Formula, Symmetry, Case, Theory, Remark, "Near-Fermi-level density of states (DOS, window half-width ≈ 0.4 eV) [states/eV per atom]"
Ag5In2 intermetallic, Cccm, -, r2SCAN+rVV10, -, 0.299
La3CeCu2O8, Amm2, -, BEEF-vdW, "doubtful: the average over energy may be far from the value at the Fermi level itself, and can even change the other way", 0.754
V2W4C3N3, P3m1, lattice parameters set to Nb2W4C3N3 values, r2SCAN+D3(BJ)-ATM+SOC, -, 0.306
Hf4Se7Te, P3m1, -4.5% equibiaxial strain in (0001), TASK, -, 0.131